{"formula": "gaseous Fe(CO)4(SMe2)⁻", "case": "doublet, in loosely held pieces, anion of: tetracarbonyl(dimethyl sulfide)iron", "xc": "ωB97X-D3(BJ)", "zero-point vibrational energy (ZPVE) [eV]": 2.991}